Computed values

Calculations on a Pd interstitial in aluminum nitride AlN with HSE06 hybrid DFT (remark: a lower state may be missing; a charge may not be stable; this method missed its lab check) yield a highest stable charge of 3 e and a lowest stable charge of -2 e.
With HSE06 hybrid DFT, we obtain for a Ge dopant on a Ga site in gallium antimonide GaSb (remark: this method missed its lab check) a highest stable charge of 1 e and a lowest stable charge of 0.00 e.
With HSE06 hybrid DFT, we obtain for a Fe dopant on a Si site in zinc-blende GeSi (remark: a further charge may be stable; this method missed its lab check) a highest stable charge of 0.00 e.
With HSE06 hybrid DFT, we obtain for Sb on Mo's site in free-standing monolayer 2H-MoS2 a highest stable charge of 1 e and a lowest stable charge of -1 e.
Calculations on Si on Al's site in zinc-blende AlAs [F-43m] with DD-RSH-CAM (remark: a further charge may be stable; this method missed its lab check) yield a highest stable charge of 1 e and a lowest stable charge of 0.00 e.
With DD-RSH-CAM, we obtain for an As dopant on an O site in monoclinic Ga2O3 (Wyckoff position 4i, 3-fold coordinated by Ga, average bond length 1.87 Å) (remark: a further charge may be stable; this method missed its lab check) a highest stable charge of 5 e and a lowest stable charge of -1 e.
With r2SCAN with HSE06 band edges, we obtain for a K dopant on a Zr site in tetragonal O2Zr (remark: a further charge may be stable) a highest stable charge of -1 e and a lowest stable charge of -3 e.
Calculations on P on S's site in wurtzite CdS [P63mc] with HSE06 hybrid DFT (remark: not checked against measurements) yield a highest stable charge of 3 e and a lowest stable charge of -1 e.
With HSE06 hybrid DFT, we obtain for a Mo dopant on an Al site in gallium aluminum phosphide GaAl3P4 [P-43m] (chemically ordered alloy) a highest stable charge of 1 e and a lowest stable charge of -1 e.
With HSE06 hybrid DFT, we obtain for a Zn interstitial in dysprosium oxide Dy2O3 [Ia-3] (remark: a lower state may be missing; this method missed its lab check) a highest stable charge of 2 e.
Calculations on a Cd dopant on a Ge site in GeSi3 [P-4m2] (chemically ordered alloy) with HSE06 hybrid DFT (remark: a further charge may be stable; this method missed its lab check) yield a highest stable charge of 0.00 e.
Calculations on an Al interstitial in fluorite CeO2 with r2SCAN with HSE06 band edges (remark: a lower state may be missing; a further charge may be stable) yield a highest stable charge of 3 e and a lowest stable charge of 1 e.
With HSE06 hybrid DFT, we obtain for a Bi dopant on a B site in hexagonal BN a highest stable charge of 1 e and a lowest stable charge of -2 e.
Calculations on interstitial Co in α-AlF3 [R-3c] with HSE06 hybrid DFT (remark: a lower state may be missing; the carriers may be the host's own; a charge may not be stable; the guest may have taken a host atom's site; this method missed its lab check) yield a highest stable charge of 3 e.
With HSE06 hybrid DFT, we obtain for a Mo dopant on a Ga site in gallium phosphide GaP a highest stable charge of 1 e and a lowest stable charge of -1 e.
With HSE06 hybrid DFT, we obtain for an Au interstitial in alpha-OSn (remark: a lower state may be missing; a further charge may be stable; this method missed its lab check) a highest stable charge of 1 e and a lowest stable charge of 0.00 e.
Calculations on Ca on Hf's site in HfO2 [P42/nmc] with HSE06 hybrid DFT (remark: a further charge may be stable) yield a highest stable charge of 0.00 e and a lowest stable charge of -2 e.
With DD-RSH-CAM, we obtain for a H dopant on a F site in rhombohedral FOY a highest stable charge of 2 e.
Calculations on a Ta interstitial in 2H-MoSe2 with r2SCAN+rVV10 with HSE06 band edges (remark: a lower state may be missing; a charge may not be stable) yield a highest stable charge of 3 e.
Calculations on a B dopant on a Hf site in HfO4Si [I41/amd] with HSE06 hybrid DFT (remark: a further charge may be stable; not checked against measurements) yield a highest stable charge of 3 e and a lowest stable charge of -1 e.
With r2SCAN with HSE06 band edges, we obtain for a Cl interstitial in zinc-blende BP (remark: a lower state may be missing) a highest stable charge of 1 e and a lowest stable charge of 0.00 e.
Calculations on C on O's site in wurtzite ZnO [P63mc] with r2SCAN with HSE06 band edges (remark: a further charge may be stable) yield a highest stable charge of 4 e and a lowest stable charge of -1 e.
With r2SCAN+rVV10 with HSE06 band edges, we obtain for a Hf dopant on an In site in indium arsenide InAs (remark: a further charge may be stable; this method missed its lab check) a highest stable charge of 1 e and a lowest stable charge of 0.00 e.
With HSE06 hybrid DFT, we obtain for a Zr dopant on a W site in 2H-Se2W (remark: a lower state may be missing) a highest stable charge of 0.00 e.